| formula | symmetry | case | method | remark | result |
|---|---|---|---|---|---|
| TeAsI | P2$_1$/m | free-standing 2D crystal, layer number N = 1 | r2SCAN+D3(BJ) | - | valence band maximum below the vacuum level 5.6 eV |
| Mg2V2O7 | C2/m | (110) surface, 5.0 Å film | HISS | - | valence band maximum below the vacuum level 9.3 eV |
| AlNiRuMn | F$\bar{4}$3m | neutral aluminum-on-ruthenium antisite defect ($\mathrm{Al_{Ru}}$), simulation box of 32 atoms | r2SCAN meta-GGA | - | average outward displacement of the defect's nearest neighbors 0.036 Å; largest atomic shift in the host crystal 0.083 Å |
| Sc$_4$C$_2$SbP | P$\bar{6}$m2 | substitutional bismuth on the antimony site ($\mathrm{Bi_{Sb}}$), 1 in every 4 substituted | r2SCAN+SOC | doubtful: it includes the strain energy of another functional's geometry | substitution energy E$_{sub}$ 0.3 eV |
| Sn$_4$Al$_2$Sr$_3$ | C2/m | substitutional indium on the aluminum site ($\mathrm{In_{Al}}$), 1 in every 6 substituted | DFT (PBEsol) | - | substitution energy E$_{sub}$ 0.0 eV |
| 1T-PtSe$_2$ | - | substitutional magnesium on the platinum site ($\mathrm{Mg_{Pt}}$), Mg doping level: 11.1% | HSE06+D3(BJ) | - | density of states N(E) averaged over approximately E$_F$ ± 0.4 eV 0.190 states/eV per atom |
| Co$_7$Rh$_6$Ir | P3m1 | substitutional copper on the cobalt site ($\mathrm{Cu_{Co}}$) (site 7 of 7), Cu doping level: 14.3% | optB86b-vdW | - | density of states N(E) averaged over approximately E$_F$ ± 0.4 eV 1.311 states/eV per atom; electron spin polarization in an energy window around E$_F$ -9.77 %; net spin magnetic moment per cell 11.53 μ_B; maximum spin magnetic moment on a single atom 1.758 μ_B |
| MoCr$_2$WZr$_2$ | C2/m | - | DFT (PBEsol) | - | ΔE$_f$ -0.1 eV per atom |
| CsHSe | P2$_1$/m | (110) slab, film thickness 10.8 Å | N12-SX | - | valence band maximum below the vacuum level 4.7 eV |
| TiV5 | Cmmm | (100) surface, 6.4 Å film | HSEsol | doubtful: it includes the strain energy of another functional's geometry | surface energy σ 2.6 J/m2 |
| ZnPd$_2$PtSc$_4$ | R$\bar{3}$m | substitutional tantalum on the scandium site ($\mathrm{Ta_{Sc}}$) (14-fold site), 1 in every 16 substituted | GAM | doubtful: it includes the strain energy of another functional's geometry | substitution energy E$_{sub}$ 2.1 eV |
| Cu$_2$Rb$_2$STe | Amm2 | neutral rubidium monovacancy ($\mathrm{V_{Rb}}$) (next to 4 Cu, 4 S and 1 Te), 36-atom cell, chemical potentials of the pure elements | MACE-MPA-0 (machine-learned potential) | - | formation energy 1.9 eV |
| α-V$_2$Cu$_3$O$_8$ | - | substitutional tantalum on the vanadium site ($\mathrm{Ta_{V}}$), 1 in every 4 substituted | r2SCAN meta-GGA | - | unit-cell parameter a 5.161 Å; lattice parameter b 5.443 Å; unit cell dimension c 6.557 Å; mean distance between the dopant and its 4 nearest neighbours 1.862 Å; relative variation of the volume per atom 2.751 % |
| BiSc$_2$Ba$_3$O$_9$ | P$\bar{3}$m1 | - | DFT (PBEsol) | - | density of states N(E) averaged over approximately E$_F$ ± 0.4 eV 0.596 states/eV per atom |
| Al$_5$NiPtBa | Imm2 | (100) slab, film thickness 10.3 Å | HSE06 hybrid DFT | - | density of states N(E) averaged over approximately E$_F$ ± 0.2 eV 0.432 states/eV per atom |
| AlPt$_7$ | Fm$\bar{3}$m | - | r2SCAN meta-GGA | - | unit-cell parameter a 7.839 Å |
| Ta3W3Mo2 | Immm | (100) surface, 8.0 Å film | DFT (PBEsol) | - | surface energy σ 3.9 J/m2 |
| Cd$_3$ZnSe$_4$ | Amm2 | - | B1WC | doubtful: the k-mesh, or the interpolation on it, may be too coarse | reflectance at 589 nm 20.79 %; refractive index at 589 nm 2.622; optical extinction coefficient at a wavelength of 589 nm 0.349 |
| In3Al2P3Sb2 | R3m | - | PET-OMat-S+D3(BJ) (machine-learned potential) | - | V/N 27 Å^3/atom |
| Zr$_2$ScMg | Pmm2 | neutral magnesium-on-zirconium antisite defect ($\mathrm{Mg_{Zr}}$) (next to 4 Mg, 2 Sc and 6 Zr), 32-atom cell, chemical potentials of the pure elements | DFT-LDA | doubtful: it includes the strain energy of another functional's geometry | formation energy 0.3 eV |
| Ga3Al2P5 | C2 | (100) surface, 12.9 Å film | HISS | - | calculated band-gap energy 2.1 eV |
| Sr8RhAu2 | C2/m | Pt substituting for Au, 1 in 6 | optB88-vdW | - | density of states N(E) averaged over approximately E$_F$ ± 0.4 eV 0.633 states/eV per atom |
| Ir$_5$TiSc$_4$ | P4/mmm | - | HSEsol | doubtful | density of states N(E) averaged over approximately E$_F$ ± 0.2 eV 0.297 states/eV per atom |
| ZnHgCdMgS$_4$ | I$\bar{4}$ | - | HSE06 hybrid DFT | - | V/N 23 Å^3/atom |